Crystal & Symmetry & Case & Functional & Remark & Result \\
\hline
Cd4SSeTe2 & R3m & - & DFT-PBEsol & - & volume 30.1 Å³/atom \\
strontium manganese arsenide (SrMnAs) & P4/nmm, no. 129 & - & r²SCAN+D3(BJ) & not the ground state; doubtful: it relaxed to a cell whose proportions differ from the given one's by over 8%; without LO-TO splitting & top optical phonon 216 cm-1 \\
Pb5Se4Te & R-3m & at 2 GPa & GFN1-xTB (tight binding) & - & lowest optical phonon at the zone centre (negative if imaginary) -37.39 cm⁻¹ \\
InBiS3 & C2/m & - & TASK & - & mean electron mass 0.68 m_e \\